Relaxed structures from a DFT study of Ga on Ge's site next to interstitial F in Ge (Fd-3m); at the measured lattice

They can include metastable forms, forms that only their symmetry keeps from distorting, and reference structures, such as a clean host or a free molecule. Many lattices were held, and may come from another functional. Learned potentials proposed many of the starting structures, and made any amorphous part.

A supercell with the defect (1 F, 1 Ga and 63 Ge atoms), relaxed in r2SCAN:
65
Lattice="-11.3141 0.0001 0 -0.0001 11.3155 0 0 0 -11.3156" pbc="T T T"
Ge -4.999 0.73 -10.658
Ge -10.603 0.71 -10.621
Ge -7.768 3.541 -10.592
Ge -2.121 3.524 -10.609
Ge -10.603 6.4 -10.562
Ge -4.949 6.359 -10.609
Ge -7.776 9.19 -10.621
Ge -2.123 9.191 -10.633
Ge -3.637 10.577 -9.304
Ge -6.345 2.135 -9.187
Ge -0.697 2.11 -9.197
Ge -9.206 4.942 -9.188
Ge -3.533 4.939 -9.199
Ge -6.379 7.764 -9.2
Ge -0.711 7.807 -9.173
Ge -9.164 10.638 -9.214
Ge -2.253 0.687 -7.934
Ge -7.755 0.724 -7.782
Ge -10.597 3.522 -7.766
Ge -4.926 3.532 -7.755
Ge -7.782 6.346 -7.778
Ge -2.12 6.347 -7.783
Ge -10.536 9.189 -7.789
Ge -4.967 9.172 -7.789
Ge -1.07 10.292 -6.69
Ge -3.509 2.093 -6.353
Ge -9.135 2.154 -6.38
Ge -0.703 4.939 -6.364
Ge -6.354 4.95 -6.362
Ge -3.602 7.698 -6.378
Ge -6.361 10.603 -6.373
Ge -9.171 7.76 -6.336
F -0.531 0.33 -5.53
Ge -4.952 0.697 -4.954
Ge -7.747 3.553 -4.964
Ge -2.087 3.515 -4.93
Ge -10.603 6.344 -4.944
Ge -4.975 6.328 -4.935
Ge -2.216 9.065 -4.941
Ge -7.75 9.178 -4.942
Ga -10.289 1.051 -4.604
Ge -3.534 4.927 -3.553
Ge -3.512 10.619 -3.553
Ge -6.363 2.117 -3.536
Ge -9.169 4.952 -3.528
Ge -6.338 7.779 -3.528
Ge -0.698 7.759 -3.535
Ge -9.174 10.559 -3.53
Ge -0.655 2.262 -3.398
Ge -7.788 0.69 -2.127
Ge -2.087 0.729 -2.139
Ge -4.947 3.527 -2.121
Ge -7.767 6.374 -2.117
Ge -2.134 6.354 -2.129
Ge -10.604 9.183 -2.117
Ge -4.929 9.208 -2.125
Ge -10.589 3.65 -2.001
Ge -9.175 2.135 -0.697
Ge -3.527 2.108 -0.722
Ge -6.359 4.947 -0.709
Ge -9.199 7.772 -0.702
Ge -3.536 7.771 -0.718
Ge -6.373 10.613 -0.73
Ge -0.702 10.613 -0.72
Ge -0.72 5.023 -0.637

A supercell with the defect (1 F, 1 Ga and 63 Ge atoms), relaxed in HSE06:
65
Lattice="-11.3141 0.0001 0 -0.0001 11.3155 0 0 0 -11.3156" pbc="T T T"
Ge -4.996 0.728 -10.655
Ge -10.604 0.71 -10.621
Ge -7.77 3.541 -10.593
Ge -2.122 3.525 -10.608
Ge -10.603 6.395 -10.567
Ge -4.95 6.36 -10.608
Ge -7.778 9.191 -10.618
Ge -2.124 9.191 -10.631
Ge -3.633 10.579 -9.299
Ge -6.346 2.134 -9.189
Ge -0.695 2.113 -9.197
Ge -9.204 4.944 -9.188
Ge -3.534 4.94 -9.199
Ge -6.379 7.767 -9.2
Ge -0.714 7.799 -9.181
Ge -9.168 10.638 -9.211
Ge -2.251 0.692 -7.93
Ge -7.756 0.724 -7.782
Ge -10.597 3.525 -7.766
Ge -4.93 3.532 -7.757
Ge -7.783 6.349 -7.776
Ge -2.122 6.347 -7.781
Ge -10.542 9.179 -7.798
Ge -4.968 9.174 -7.788
Ge -1.074 10.286 -6.694
Ge -3.513 2.098 -6.354
Ge -9.127 2.164 -6.384
Ge -0.703 4.94 -6.364
Ge -6.353 4.954 -6.363
Ge -3.603 7.699 -6.379
Ge -6.362 10.604 -6.372
Ge -9.175 7.763 -6.337
F -0.491 0.29 -5.54
Ge -4.954 0.699 -4.953
Ge -7.744 3.558 -4.962
Ge -2.092 3.518 -4.931
Ge -10.605 6.345 -4.943
Ge -4.974 6.329 -4.934
Ge -2.222 9.065 -4.94
Ge -7.752 9.179 -4.941
Ga -10.277 1.053 -4.602
Ge -3.534 4.93 -3.551
Ge -3.516 10.62 -3.552
Ge -6.363 2.12 -3.535
Ge -9.172 4.952 -3.527
Ge -6.34 7.778 -3.529
Ge -0.698 7.762 -3.536
Ge -9.162 10.559 -3.518
Ge -0.662 2.255 -3.406
Ge -7.782 0.692 -2.119
Ge -2.091 0.728 -2.137
Ge -4.947 3.529 -2.12
Ge -7.769 6.373 -2.116
Ge -2.133 6.355 -2.128
Ge -10.605 9.184 -2.115
Ge -4.932 9.207 -2.125
Ge -10.594 3.643 -2.008
Ge -9.176 2.136 -0.698
Ge -3.528 2.11 -0.721
Ge -6.36 4.949 -0.708
Ge -9.2 7.773 -0.702
Ge -3.537 7.773 -0.718
Ge -6.37 10.612 -0.725
Ge -0.703 10.613 -0.719
Ge -0.72 5.02 -0.641

A supercell with the defect (1 F, 1 Ga and 63 Ge atoms), relaxed in PBEsol:
65
Lattice="-11.3141 0.0001 0 -0.0001 11.3155 0 0 0 -11.3156" pbc="T T T"
Ge -5.007 0.735 -10.663
Ge -10.603 0.71 -10.623
Ge -7.768 3.541 -10.594
Ge -2.12 3.519 -10.609
Ge -10.606 6.407 -10.551
Ge -4.949 6.359 -10.609
Ge -7.771 9.185 -10.625
Ge -2.121 9.193 -10.631
Ge -3.642 10.579 -9.312
Ge -6.343 2.141 -9.185
Ge -0.692 2.112 -9.195
Ge -9.207 4.94 -9.19
Ge -3.531 4.937 -9.202
Ge -6.375 7.765 -9.197
Ge -0.71 7.824 -9.16
Ge -9.159 10.637 -9.223
Ge -2.255 0.688 -7.941
Ge -7.751 0.72 -7.789
Ge -10.593 3.522 -7.763
Ge -4.923 3.533 -7.751
Ge -7.781 6.342 -7.78
Ge -2.118 6.347 -7.786
Ge -10.521 9.201 -7.777
Ge -4.961 9.173 -7.786
Ge -1.071 10.291 -6.69
Ge -9.134 2.143 -6.384
Ge -3.506 2.092 -6.354
Ge -6.356 4.949 -6.361
Ge -0.702 4.94 -6.365
Ge -3.599 7.694 -6.379
Ge -6.359 10.602 -6.375
Ge -9.166 7.755 -6.334
F -0.577 0.361 -5.511
Ge -4.953 0.697 -4.954
Ge -7.748 3.544 -4.966
Ge -2.087 3.515 -4.932
Ge -10.603 6.342 -4.943
Ge -4.977 6.327 -4.934
Ge -2.213 9.058 -4.938
Ge -7.744 9.174 -4.943
Ga -10.293 1.05 -4.604
Ge -3.536 4.925 -3.557
Ge -3.511 10.617 -3.557
Ge -6.363 2.116 -3.534
Ge -9.168 4.946 -3.533
Ge -6.333 7.78 -3.524
Ge -0.694 7.756 -3.531
Ge -9.184 10.548 -3.541
Ge -0.654 2.269 -3.394
Ge -7.8 0.687 -2.137
Ge -2.087 0.726 -2.144
Ge -4.946 3.526 -2.12
Ge -7.767 6.369 -2.122
Ge -2.138 6.352 -2.13
Ge -10.603 9.179 -2.11
Ge -4.925 9.211 -2.123
Ge -10.588 3.659 -1.991
Ge -9.174 2.134 -0.699
Ge -3.524 2.105 -0.725
Ge -6.358 4.948 -0.71
Ge -9.197 7.765 -0.701
Ge -3.534 7.772 -0.716
Ge -6.378 10.615 -0.737
Ge -0.702 10.614 -0.721
Ge -0.725 5.033 -0.629

A supercell with the defect (1 F, 1 Ga and 63 Ge atoms), relaxed in RPBE:
65
Lattice="-11.3141 0.0001 0 -0.0001 11.3155 0 0 0 -11.3156" pbc="T T T"
Ge -5.014 0.739 -10.671
Ge -10.603 0.712 -10.625
Ge -7.767 3.54 -10.594
Ge -2.12 3.516 -10.611
Ge -4.948 6.359 -10.609
Ge -7.769 9.182 -10.629
Ge -2.119 9.191 -10.628
Ge -10.609 6.418 -10.54
Ge -3.652 10.576 -9.322
Ge -6.338 2.147 -9.183
Ge -0.692 2.111 -9.195
Ge -9.21 4.938 -9.192
Ge -3.529 4.938 -9.204
Ge -6.375 7.764 -9.197
Ge -9.154 10.639 -9.231
Ge -0.705 7.839 -9.143
Ge -2.261 0.686 -7.953
Ge -7.745 0.717 -7.795
Ge -10.597 3.521 -7.764
Ge -7.782 6.338 -7.784
Ge -2.115 6.348 -7.787
Ge -10.505 9.215 -7.765
Ge -4.959 9.172 -7.786
Ge -4.916 3.535 -7.747
Ge -1.075 10.289 -6.694
Ge -9.138 2.134 -6.395
Ge -3.5 2.089 -6.354
Ge -6.358 4.947 -6.363
Ge -0.703 4.94 -6.365
Ge -3.601 7.689 -6.379
Ge -6.357 10.601 -6.376
Ge -9.161 7.75 -6.332
F -0.624 0.388 -5.5
Ge -4.951 0.698 -4.955
Ge -7.751 3.536 -4.972
Ge -2.083 3.512 -4.93
Ge -10.603 6.341 -4.944
Ge -4.98 6.324 -4.931
Ge -2.212 9.052 -4.937
Ge -7.738 9.169 -4.944
Ga -10.29 1.057 -4.595
Ge -3.536 4.92 -3.558
Ge -9.193 10.533 -3.55
Ge -3.505 10.618 -3.56
Ge -6.366 2.112 -3.535
Ge -9.165 4.943 -3.536
Ge -6.327 7.782 -3.517
Ge -0.693 7.753 -3.528
Ge -0.648 2.284 -3.376
Ge -7.808 0.679 -2.148
Ge -2.082 0.727 -2.147
Ge -4.947 3.524 -2.121
Ge -2.14 6.349 -2.132
Ge -7.765 6.368 -2.124
Ge -10.606 9.175 -2.106
Ge -4.917 9.215 -2.121
Ge -10.581 3.675 -1.976
Ge -9.17 2.131 -0.702
Ge -3.523 2.103 -0.729
Ge -6.358 4.947 -0.71
Ge -9.197 7.76 -0.701
Ge -3.531 7.77 -0.715
Ge -6.382 10.615 -0.743
Ge -0.703 10.613 -0.719
Ge -0.729 5.043 -0.618
